First-principles data

r2SCAN+rVV10 predicts that AlN(0001), with OH on three in four of the top Al atoms and H2O on the rest, after replacing 9.0 OH per nm² by Br (1.00 nm² cell) (remark: a rebuilt layer, which a real surface needn't reach; the polar slab has an unscreened field; the starting surface has a lower form) has a mean Bader charge before modification of surface Al bonded to 1 Br of the added atoms of 2.52 e, an avg. Bader partial charge, surface Al carrying 1 added Br, after modification of 2.48 e, a mean Al–N back-bond length before modification, for back bonds that stay intact, surface Al bonded to 1 of the added Br of 1.894 Å and a final mean length of surviving Al–N back bonds at surface Al coordinated by 1 added Br of 1.890 Å.
r2SCAN with HSE06 band edges gives the Mo interstitial in argutite (GeO2) (under the most favourable growth conditions for the dopant, Δμ_Mo = -0.89 eV relative to the elemental phase) (remark: a lower state may be missing; an unsure finite-size correction; not checked against measurements) a defect formation energy at the valence band maximum (q = +6) of -4.70 eV, a defect formation energy at the valence band maximum (q = +5) of -4.28 eV, a defect formation energy at the valence band maximum (q = +4) of -2.75 eV, a defect formation energy at the valence band maximum (q = +3) of -1.33 eV and a defect formation energy at mid-gap of 4.31 eV.
PBEsol on r2SCAN geometries predicts that vacancy-mediated Re diffusion in WSi2 [I4/mmm] (W-site substitutional–vacancy pair, vacancy also on the W site) (remark: not checked against measurements; may not be converged with the cell's size; a structure wasn't relaxed in its final electronic state) has a binding energy of the solute–vacancy pair (positive values mean binding) of 0.13 eV.
scalar-relativistic ωB97M-V predicts that a single gas-phase pair of neutral Lu atoms (lowest potential curve found, separated-atom asymptote set to zero) (remark: not checked against measurements) has an E_int at R = 2.6 Å of -0.716 eV.
PBEsol gives Ba-doped Sr5Ti4O13 (Ruddlesden-Popper phase, 1 Sr replaced per 2 formula units) (stress-free, space group P1, the ideal Ruddlesden-Popper cell's axes a ≤ b) (remark: the same calculation in PBEsol on the r2SCAN+rVV10 structure missed its lab check) an optical dielectric constant along the a axis of 5.87, a high-frequency dielectric constant along b of 5.86 and a c-axis electronic dielectric constant of 5.68.
PBEsol on HSE06 geometries gives a substitutional Ni impurity at the Si site in Si2N2O [Cmc21] (charge -2, spin 1, about C1 symmetry, nucleus: Si with 1 O at 1.65 Å and 3 N at 1.65 to 1.76 Å, 2.99 Å from the atom with the most spin) an integrated spin magnetization in the atom's Voronoi volume of 0.009 electrons.
r2SCAN+rVV10 predicts that Al on Mo's site beside a vacancy of S in free-standing monolayer 2H-MoS2 (remark: a lower bound, as the guest's own compounds aren't counted; not checked against measurements) has a formation energy of the neutral defect under Mo-rich conditions, with μ_Al referenced to fcc Al of 3.31 eV and a formation energy of the neutral defect under S-rich conditions, with μ_Al referenced to fcc Al of 1.92 eV.
optB88-vdW//rev-vdW-DF2 predicts that the elementary step cyclo[CCCHCHCHCH]* → cyclo[CCCCHCHCH]* + H* on C54-type TiSi2(131) with mixed Si/Ti termination (lattice setting a < b < c) (remark: the same calculation in rev-vdW-DF2 missed its lab check) has a forward barrier Ea,fwd, referenced to the adsorbed reactant of 1.39 eV.
r2SCAN+rVV10 gives polar orthorhombic (Pca21) Hf0.5Zr0.5O2 with Mg on 6.25% of the cation sites and compensating vacancies on 3.12% of the O sites (Hf15Zr15Mg2O62 SQS (one configuration), (001) film strained biaxially by 0%, collective polarization reversal, anions crossing the cation planes, Pbcm-mediated) a transition-state cell volume normalised by the number of cation sites of 32.88 Å3 and a computed band gap (at the transition state) of 3.84 eV.
G0W0@ωB97X-D3(BJ)//ωB97X-D3(BJ) predicts that gaseous Co(NO) (name: nitrosylcobalt) (remark: not checked against measurements; a ground state's spin is unsure; spin-contaminated; lacks the spin-orbit correction) has an ionization energy of occupied level 1, counted from the highest, degenerate levels grouped of 7.4 eV, an ionization energy of occupied level 2, counted from the highest, degenerate levels grouped of 8.4 eV, an ionization energy of occupied level 3, counted from the highest, degenerate levels grouped of 8.5 eV, an ionization energy of occupied level 4, counted from the highest, degenerate levels grouped of 9.2 eV, an ionization energy of occupied level 5, counted from the highest, degenerate levels grouped of 9.3 eV and an ionization energy of occupied level 6, counted from the highest, degenerate levels grouped of 9.9 eV.
optB88-vdW//rev-vdW-DF2 predicts that the surface step Al(CH3)2Cl(ads) → Al(CH3)Cl(ads) + CH3(ads) on Al/Co-terminated CoAl(110) with a preadsorbed Cl coverage of 6.6 nm⁻² (cell cross-section 0.91 nm^2) (remark: the same calculation in rev-vdW-DF2 missed its lab check on clean surfaces' barriers; the program warned about an electronic state; the layer rearranges into a higher form than its reference, and a lower one may exist; it binds differently on the clean surface) has an ETS(covered) − ETS(clean), both relative to the gas phase of 1.23 eV.
DD-r2SCAN predicts that a defect pair of a substitutional Ge impurity and the C interstitial in Si (spin-polarized, total moment 0 μB at charge state 0 and 1 μB at charge state -1) has an acceptor ionization energy (−1/0) of 0.95 eV and a (−1/0) defect level below the bottom of the conduction band of 0.20 eV.